r2SCAN run on CrAu7Bi (Amm2) finished: atomic volume = 19.0 A^3/atom
r2SCAN run on TmCrGe (Imma) (remark: 4f moments left out) finished: max. atomic moment = 2.74 Bohr magnetons, μ_0M = 0.00 T, abs(P(E_F)) = 0.00 %
r2SCAN run on MgFe4Al2Si (P4/mmm) finished: bulk modulus B_0 = 128 GPa
r2SCAN+rVV10 run on Ga2MoSe6 (P1) finished: ρ = 5.32 g/cm³, decomposition energy (negative if stable) = 42 meV atom⁻¹, E_coh = 3.74 eV atom⁻¹, N(E_F) = 0.09 per eV per atom
r2SCAN run on Bi3Ni3O11 (Pn-3) finished: heat of formation = -1.06 eV atom⁻¹
r2SCAN run on Nb3V2Ge (P42/mmc) (remark: the magnetic order is undecided) finished: net magnetization = 0.00 μB per atom
r2SCAN run on CaCSbF (Pm) finished: heat of formation = -1.79 eV atom⁻¹
r2SCAN run on CrFeAl (P4/nmm) finished: heat of formation = -0.16 eV atom⁻¹
r2SCAN run on Mn2HgGa(103) slab (P4/mmm) finished: vacuum work function = 4.29 eV
r2SCAN run on NiMnO2 (P3m1) finished: atomic volume = 10.7 A^3/atom
r2SCAN+rVV10 run on YCu5S4 (P21/c) finished: ρ = 5.33 g/cm³, decomposition energy (negative if stable) = 30 meV atom⁻¹, E_coh = 4.49 eV atom⁻¹
r2SCAN+rVV10 run on La2ZnRhSe6 (P21/c) finished: ρ = 6.72 g/cm³, decomposition energy (negative if stable) = 59 meV atom⁻¹, E_coh = 4.66 eV atom⁻¹
r2SCAN run on SrZr2NbN5 (P-1) finished: net magnetization = 0.00 μB per atom
r2SCAN run on Mg2MnAl2 (I4/mmm) finished: atomic volume = 17.4 A^3/atom
r2SCAN run on CsTi3Bi3(001) slab (Immm) finished: vacuum work function = 2.03 eV
r2SCAN run on Co5Ga6 (Immm) finished: calculated band gap = 0.00 eV
r2SCAN run on pyrite-type germanium dioxide(111) slab finished: ionization potential (IP) = 8.27 eV
r2SCAN run on Li2V3AlC28S8 (R-3) finished: heat of formation = -0.36 eV atom⁻¹
r2SCAN+rVV10 run on Zn2PdIrS5 (P21) finished: net magnetization = 0.00 μB per atom
r2SCAN run on CoFe4B12N12Se3S2 (C2/m) finished: net magnetization = 0.06 μB per atom
r2SCAN run on MnPdGe2 (Pmn21) finished: ρ = 8.02 g/cm³, decomposition energy (negative if stable) = 45 meV atom⁻¹, E_coh = 4.03 eV atom⁻¹, N(E_F) = 0.35 per eV per atom
r2SCAN+rVV10 run on OsSbSe (Pbca) finished: ρ = 11.02 g/cm³, decomposition energy (negative if stable) = 30 meV atom⁻¹, E_coh = 4.91 eV atom⁻¹; vs measured: OsSbSe (arsenopyrite type, P21/c): density 10.89 g/cm³ (298 K, X-ray density)
r2SCAN run on YTiN2 (R-3m) finished: atomic volume = 11.7 A^3/atom
r2SCAN run on Y3Si6N11 (P4bm) finished: heat of formation = -1.53 eV atom⁻¹
a learned potential, on a structure that the potential relaxed and DFT didn't run on BaTa20Te10 (I4/m) finished: volume after relaxation with a machine-learning interatomic potential instead of DFT = 23.71 A^3/atom, MLIP formation energy (MLIP-relaxed structure, no DFT relaxation) = -0.307 eV atom⁻¹, MLIP energy above competing phases (MLIP-relaxed structure, no DFT relaxation) = 77 meV atom⁻¹
HSE06+D3 run on PtGa2SiS6 (P42/m) finished: calculated band gap = 2.18 eV
r2SCAN run on Al9P (Pmm2) finished: ρ = 2.65 g/cm³, decomposition energy (negative if stable) = 114 meV atom⁻¹, E_coh = 3.61 eV atom⁻¹, N(E_F) = 0.32 per eV per atom
r2SCAN run on Al2IrO6 (C2) finished: net magnetization = 0.00 μB per atom
r2SCAN run on ZrCoNi4 (P63mc) finished: bulk modulus B_0 = 191 GPa
r2SCAN run on LiLaGe(10-10) slab (P63mc) finished: specific surface energy = 0.91 J m⁻²
r2SCAN run on BaSr2MoSe6 (P1) finished: calculated band gap = 0.59 eV
r2SCAN run on Ti2SiO6 (I-4) finished: ρ = 3.17 g/cm³, decomposition energy (negative if stable) = 33 meV atom⁻¹, E_coh = 6.65 eV atom⁻¹